Task: estimate the r²SCAN+U result for Cl9K3NaNi2 [P-3m1, no. 164].
Answer: magnetic moment at the Ni site 1.52 μ_B